compound	symmetry	functional	mean atomic volume [A^3/atom]
orthorhombic NiSiSe	Pca2_1, no. 29	r2SCAN+rVV10	15.2